Calculated properties

Task: estimate the hybrid DFT (HSE06) result for a neutral indium-site vacancy (V_In) in Sc4InBiN2 in P-6m2 (32-site supercell, all Δμ = 0 relative to the elemental phases) (remark: doubtful: it includes the strain energy of another functional's geometry).
Answer: E_f 2.39 eV

Q: What does optB86b-vdW give for a neutral Mg vacancy in MgPb2S2Se in I4/mmm (30-atom cell, from the pure elements) (remark: doubtful: it includes the strain energy of another functional's geometry)?
A: The E_f is 3.89 eV.

Task: estimate the DFT (r2SCAN) result for neutral gold on the calcium site (Au_Ca) in Ca2AuGa in P4/mmm (32-site supercell, all Δμ = 0 relative to the elemental phases).
Answer: E_f 0.30 eV

Task: estimate the SCAN result for neutral oxygen in an interstitial position (O_i) in Na2YAgI6 in R3 (30-site supercell, all Δμ = 0 relative to the elemental phases) (remark: doubtful: it includes the strain energy of another functional's geometry).
Answer: E_f -0.79 eV

Q: What does SCAN+rVV10 give for a neutral carbon-site vacancy (V_C) in Si4C in C2/m (Si-rich limit, 30-atom supercell) (remark: doubtful: it includes the strain energy of another functional's geometry)?
A: The E_f is 1.30 eV.

Q: What does hybrid DFT (HSE06) give for a neutral Co-on-Hf antisite in HfCo2Ga in Fm-3m (32-atom cell, from the pure elements) (remark: doubtful: it includes the strain energy of another functional's geometry)?
A: The E_f is 0.37 eV.

Task: estimate the DFT-PBEsol result for a neutral Co-on-S antisite in CoTeS2 in R-3m (28-atom cell, from the pure elements).
Answer: E_f 2.04 eV

Task: estimate the DFT-PBEsol result for neutral germanium on the niobium site (Ge_Nb) (next to 2 Ge and 12 Nb) in Nb8Ge in Fmmm (Ge-rich limit, 36-atom supercell).
Answer: E_f -1.00 eV

Q: What does DFT-PBEsol give for neutral interstitial zinc (Zn_i) in Y3Zn in P4/mmm (Y-rich limit, 32-atom supercell)?
A: The E_f is 1.26 eV.

Q: What does hybrid DFT (HSE06) give for neutral bismuth on the calcium site (Bi_Ca) (site 2 of 2) in Ca2SnBiO6 in R3 (30-site supercell, all Δμ = 0 relative to the elemental phases) (remark: doubtful: it includes the strain energy of another functional's geometry)?
A: The E_f is 3.18 eV.

Task: estimate the r²SCAN+SOC result for neutral yttrium on the platinum site (Y_Pt) in Y2PtAg in P4/mmm (32-site supercell, all Δμ = 0 relative to the elemental phases) (remark: doubtful: it includes the strain energy of another functional's geometry).
Answer: E_f 3.44 eV

Q: What does r²SCAN+SOC give for neutral interstitial strontium (Sr_i) in SrCu2GeS4 in P3221 (24-site supercell, all Δμ = 0 relative to the elemental phases)?
A: The E_f is -0.74 eV.